First-principles data

| Compound | Space group | Theory | Remark | Heat of formation [eV atom⁻¹] | lab value |
|---|---|---|---|---|---|
| triclinic In3ZnPTe3Se | P1 | DFT-HSE06 | - | -0.51 | - |
| cubic InCu2Ca | Fm-3m | RPA@r²SCAN | - | -0.14 | - |
| rhombohedral PtBaF6 | R-3m | DFT-r2SCAN | - | -2.67 | - |
| hexagonal PtCaSi2 | P63/mmc | AM05 | - | -0.78 | - |
| K3RbCdAs2 | R3m | r²SCAN+D3(BJ)-ATM | - | -0.54 | - |
| cubic NiCuP | F-43m | SOGGA | - | -0.31 | - |
| Ni2AuIn2 | P3m1 | DFT-HSE06 | doubtful: it includes the strain energy of another functional's geometry | -0.18 | - |
| tetragonal InHfSc2C | P4/mmm | DFT-PBEsol | - | -0.68 | - |
| monoclinic InAl2GaAs2PSb | Pm | WC | - | -0.26 | - |
| tetragonal Ga2ZnRh3 | P4/mmm | PET-OMat-S (machine-learned potential) | - | -0.63 | - |
| monoclinic TaAlO4 | P2/c | DFT-PBEsol | - | -2.99 | - |
| tetragonal RuLa2Ca2 | P4/mmm | DFT-PBEsol | - | -0.08 | - |
| tetragonal Au8TiZr | P4/m | DFT-PBEsol | - | -0.40 | - |
| tetragonal HgAg2O4 | I41/a | N12 | - | -0.01 | - |
| monoclinic In3GaAs3Sb | Cm | DFT-PBEsol | - | -0.18 | - |
| tetragonal Zn3Ag2Ni | P4/mmm | DFT-r2SCAN | - | -0.10 | - |
| monoclinic ZrHf2Ca3N6 | C2/m | DFT-HSE06 | - | -1.63 | - |
| cubic Pt4MgY3Sb4 | P-43m | DFT-r2SCAN | - | -1.20 | - |
| IrCuAl2 | P-6m2 | vdW-DF2 | doubtful: it includes the strain energy of another functional's geometry | -0.33 | - |
| orthorhombic GaAlBaSe4 | Ama2 | MS2 | doubtful: it includes the strain energy of another functional's geometry | -1.30 | - |
| hexagonal MnSe2 | P63/mmc | SCAN | not the ground state; doubtful: it includes the strain energy of another functional's geometry | -0.49 | MnSe2 (Pa-3): formation enthalpy -180.5 kJ/mol (298 K) |
| ZrAgCu4 | F-43m | DFT-HSE06 | - | -0.13 | - |
| Zr4CN | Cmmm | DFT-PBEsol | - | -1.02 | - |
| trigonal Ca2SrN2 | P-3m1 | DFT-PBEsol | - | -0.75 | - |
| rhombohedral AlIn3As3Sb | R3m | r²SCAN+D4 | doubtful: it includes the strain energy of another functional's geometry | -0.33 | - |
| La3Zn2Ga | P4/mmm | AM05 | doubtful: it includes the strain energy of another functional's geometry | -0.35 | - |
| CsK2As | Fm-3m | DFT (LDA) | - | -0.38 | - |
| monoclinic CdPbCaO2Br2 | Cm | r²SCAN+rVV10 | - | -1.87 | - |
| MgZr4Ag | P4/mmm | DFT-HSE06 | - | -0.05 | - |
| monoclinic La3SrBa2N3O3 | Cm | MACE-MPA-0+D3(BJ) (machine-learned potential) | - | -2.12 | - |
| BaAuSiGe2 | I4mm | DFT (LDA) | - | -0.53 | - |
| Mg3ZrTi2N6 | C2/m | PET-OMAD-S (machine-learned potential) | - | -1.49 | - |